- Ti6IrBi in Pm-3, +1.5% biaxial strain in the (001) plane, other dimensions held: vdW-DF DOS within ~0.2 eV of EF 1.171 states/eV per atom
- monoclinic Pd₂GaAl₂ in C2/m, monoclinic: HSE12s volume per atom 16 Å3/atom
- Ti3NbAl4 in Pm: DFT (LDA) DOS within ~0.2 eV of EF 0.655 states/eV per atom
- monoclinic NiPdAg₂O₄ in P2/m, monoclinic, +2% biaxial strain parallel to (001): DFT-PBEsol wavenumber of the lowest-lying optical phonon at the Brillouin zone centre (negative if imaginary) 38.48 cm⁻¹